Computed values

Ge4SSe2Te (R3m, no. 160), Te_i^{×}, 32-site supercell, all Δμ = 0 relative to the elemental phases
functional: optB88-vdW
remark: doubtful: it includes the strain energy of another functional's geometry
defect formation energy: 2.0 eV

Ag (Fm-3m, no. 225)
functional: r²SCAN+D3(BJ)
density of states within about 0.2 eV of the Fermi energy: 0.262 states/eV per atom
average vF: 14.54 10⁵ m/s

SnGe4C (P3m1, no. 156), V_Ge^{×} (next to 4 Ge), 24-site supercell, all Δμ = 0 relative to the elemental phases
functional: optB86b-vdW
remark: doubtful: it includes the strain energy of another functional's geometry
defect formation energy: 0.1 eV

Sc5In2N7 (Immm)
functional: r²SCANh
computed largest gap near EF: 1.998 eV
computed ε(lowest unoccupied) − ε(highest occupied): 1.998 eV

alumotantite (AlTaO4), (010) surface, 5.7-Å-thick slab
functional: GGA-PBE
⟨dNN⟩: 1.809 Å
film thickness t from the outermost nuclear positions: 4.419 Å
shortest interatomic distance: 1.771 Å

ScCoSi(010) surface (Pnma, no. 62), 5.9-Å-thick slab
functional: r²SCAN
density of states within about 0.2 eV of the Fermi energy: 0.580 states/eV per atom

IrCoGeSi(001) surface (P21, no. 4), 4.8-Å-thick slab
functional: MACE-MPA-0 (machine-learned potential)
γ_surf: 1.2 J/m²

Ba3In2O6 (I4/mmm), (101) surface, 12.3 Å film
functional: GGA-PBEsol
⟨dNN⟩: 2.236 Å
film thickness t from the outermost nuclear positions: 11.72 Å
shortest interatomic distance: 2.042 Å

zinc-blende GaAs (F-43m), Sn substituting for As, 1 in 16
functional: GGA-PBE
cell length a: 5.798 Å
mean dopant–neighbour distance over the 4 closest atoms: 2.600 Å
relative change in volume per atom: 1.569 %

HfZr2TiO8 (I-4, no. 82), vanadium-on-Ti substitution, site fraction 1/4
functional: r²SCAN
net μ_spin per cell: 0.999 μ_B
maximum atom-resolved spin moment: 0.952 μ_B

KTiZr2O6 (Amm2)
functional: GGA-PBEsol
enthalpy of formation: -2.8 eV per atom

Zn5S2Se2Te(11-20) surface (R3m, no. 160), 4.0-Å-thick slab
functional: GGA-PBE
electron affinity (EA): 2.4 eV

bcc In(111) surface, 6.4-Å-thick slab
functional: DFT-LDA
density of states within about 0.2 eV of the Fermi energy: 0.519 states/eV per atom

Al3P2As (C222, no. 21), As_Al^{×} (next to 2 As and 2 P), 24 atoms/cell
functional: r²SCAN
remark: doubtful
net μ_spin per cell: 0.148 μ_B
maximum atom-resolved spin moment: 0.019 μ_B

RbYS2(11-20) surface (R-3m, no. 166), 6.1-Å-thick slab
functional: r²SCAN
γ_surf: 0.8 J/m²

AlScO3 (P3m1)
functional: vdW-DF
remark: doubtful: it includes the strain energy of another functional's geometry
enthalpy of formation: -3.3 eV per atom

pyrite FeSe2(001) surface, 5.7-Å-thick slab
functional: GGA-PBEsol
remark: doubtful
γ_surf: 1.1 J/m²

ScTaGaAl (Pmm2), (110) surface, 4.7 Å film
functional: GGA-PBEsol
workfunction: 4.0 eV

Li3AgAuF5 (Imm2)
functional: PET-MAD-S 1.6 (machine-learned potential)
enthalpy of formation: -2.2 eV per atom

NiO8ICl (R3, no. 146)
functional: r²SCAN
net magnetization: 0.2 μ_B/atom

HfNbCN (R3m, no. 160), Mo_Nb, site fraction 1/7
functional: GGA-PBE
density of states within about 0.4 eV of the Fermi energy: 0.330 states/eV per atom

HgGeCl6, free-standing 2D crystal
functional: r²SCAN
electron affinity (EA): 4.9 eV

GeTe (Ibam, no. 72)
functional: DFT-LDA
remark: doubtful: it includes the strain energy of another functional's geometry
enthalpy of formation: 0.1 eV per atom
experimental value: GeTe (R3m): formation enthalpy -7.8 kcal/mol (298 K)

KNi2Se2(100) surface (I4/mmm, no. 139), 5.8-Å-thick slab
functional: GGA-PBEsol
density of states within about 0.2 eV of the Fermi energy: 1.172 states/eV per atom